DFT results

Compound & Symmetry & System & Theory & Remark & Result \\
\hline
AlGa$_5$N$_6$ & Pmm2, no. 25 & Hg atom occupying a Ga lattice site (site 1 of 3), 1/20 substitution & HSE06 & doubtful & net spin magnetic moment per cell 0.500 μB; largest atomic spin magnetic moment 0.160 μB \\
Br$_3$FrMn & P6$_3$/mmc, no. 194 & neutral Fr vacancy, 30-atom simulation cell & PBEsol & not the ground state & net spin magnetic moment per cell 29 μB; largest atomic spin magnetic moment 4.331 μB \\
InK$_2$NaP$_2$ & C2/c, no. 15 & Se atom occupying a P lattice site, 1/8 substitution & PBEsol & doubtful: the moment doesn't fit the electron count, so bands are partly filled on this k-mesh & net spin magnetic moment per cell 0.555 μB; largest atomic spin magnetic moment 0.044 μB \\
Al$_3$In$_5$P$_8$ & Cm, no. 8 & neutral In vacancy (site 3 of 5), 32-atom simulation cell & r²SCAN & doubtful: the moment doesn't fit the electron count, so bands are partly filled on this k-mesh & net spin magnetic moment per cell 1.222 μB; largest atomic spin magnetic moment 0.445 μB \\
NiO$_5$Se$_2$ & C2/c, no. 15 & Ga atom occupying a Ni lattice site, 1/4 substitution & r2SCAN+rVV10 & - & net spin magnetic moment per cell 1 μB; largest atomic spin magnetic moment 1.702 μB \\
Bi$_3$S$_6$Sc & R$\bar{3}$, no. 148 & P atom occupying a S lattice site (site 2 of 2), 1/24 substitution & r²SCAN & - & net spin magnetic moment per cell 1 μB; largest atomic spin magnetic moment 0.427 μB \\
A-type O$_3$Y$_2$ & P$\bar{3}$m1, no. 164 & Gd atom occupying an Y lattice site, 1/18 substitution & PBEsol+SOC & - & net spin magnetic moment per cell 6.954 μB; largest atomic spin magnetic moment 6.729 μB; largest absolute orbital contribution to an atom's magnetic moment 0.016 μB \\
InKTe$_2$ & I4/mcm, no. 140 & neutral K vacancy, 32-atom simulation cell & HSE12 & doubtful & net spin magnetic moment per cell 1 μB \\
As$_2$CaO$_8$Sn & C2/m, no. 12 & neutral As vacancy, 48-atom simulation cell & PBEsol & - & net spin magnetic moment per cell 1 μB; largest atomic spin magnetic moment 0.306 μB \\
Ca2SnO4 & Imma & Bi substituting for Sn, 1 in 4 & TASK & doubtful & net spin magnetic moment per cell 1 μB \\
N$_2$NiS$_2$ & C2/m, no. 12 & neutral N vacancy, 35-atom simulation cell & r²SCAN & doubtful: the moment doesn't fit the electron count, so bands are partly filled on this k-mesh & net spin magnetic moment per cell 0.556 μB; largest atomic spin magnetic moment 0.120 μB \\
GaMg$_2$N$_4$P & Pmn2$_1$, no. 31 & Cu atom occupying a Mg lattice site, with 12.5% copper & optPBE-vdW & - & net spin magnetic moment per cell 0.999 μB; largest atomic spin magnetic moment 0.408 μB \\
K2CuNiF6 & I4/mmm & Zn substituting for Cu, 1 in 4 & optB88-vdW & - & net spin magnetic moment per cell 5 μB; largest atomic spin magnetic moment 1.442 μB \\
O$_3$PbZr & Imma, no. 74 & Ga atom occupying a Pb lattice site, 1/8 substitution & r²SCAN & - & net spin magnetic moment per cell 1 μB \\
F$_6$GaTl & R$\bar{3}$, no. 148 & neutral F vacancy, 32-atom simulation cell & LDA & - & net spin magnetic moment per cell 0.926 μB; largest atomic spin magnetic moment 0.444 μB \\
CuNiRu$_2$ & P4/mmm, no. 123 & Fe atom occupying a Cu lattice site, 1/9 substitution & MS-B86bl & doubtful & net spin magnetic moment per cell 2.064 μB \\